- intermetallic Au2AgZn (#123), at 9 GPa: BLYP (remark: doubtful: it relaxed to a cell whose proportions differ from the given one's by over 8%) lowest optical-branch frequency at the BZ center (negative for an imaginary mode) 75.75 cm-1
- CrF6GeIn (#143), +1.5% uniaxial strain along [11-20], other dimensions held: rVV10 lowest optical-branch frequency at the BZ center (negative for an imaginary mode) 49.16 cm-1
- magnesium mercury zinc telluride (MgHgZn2Te4) (#115): PBEsol+D3 lowest optical-branch frequency at the BZ center (negative for an imaginary mode) 19.96 cm-1
- NaTl2TaO4 (Cm): r²SCAN lowest optical-branch frequency at the BZ center (negative for an imaginary mode) 40.52 cm-1
- β-Si2W: MACE-MPA-0 (machine-learned potential) lowest optical-branch frequency at the BZ center (negative for an imaginary mode) 121.1 cm-1
- lithium tin bromide (LiSnBr3) (#11), +3.38% shear strain between [100] and [010]: GGA-PBEsol lowest optical-branch frequency at the BZ center (negative for an imaginary mode) 24.15 cm-1, average high-frequency dielectric constant 4.258, static refractive index n(0) averaged over directions 2.063
- Be2Mg2SeTe3 (#160): GGA-PBEsol lowest optical-branch frequency at the BZ center (negative for an imaginary mode) 25.93 cm-1, average high-frequency dielectric constant 6.357, static refractive index n(0) averaged over directions 2.521, linear birefringence (e-ray index minus o-ray index) -0.026
- SrCaPt3Zn (R3m), at 20 GPa: GGA-PBEsol lowest optical-branch frequency at the BZ center (negative for an imaginary mode) 83.02 cm-1
- SbSeZr (#71): HSE lowest optical-branch frequency at the BZ center (negative for an imaginary mode) 72.74 cm-1
- scandium silver fluoride (ScAgF4) (#123): r²SCAN lowest optical-branch frequency at the BZ center (negative for an imaginary mode) 88.01 cm-1, average high-frequency dielectric constant 2.872, static refractive index n(0) averaged over directions 1.695, linear birefringence (e-ray index minus o-ray index) 0.012
- chalcostibite CuS2Sb (#62), -2.4% uniaxial strain along [010]: HSE lowest optical-branch frequency at the BZ center (negative for an imaginary mode) 34.83 cm-1
- tin iodide (SnI2) (#156): rVV10 lowest optical-branch frequency at the BZ center (negative for an imaginary mode) 16.46 cm-1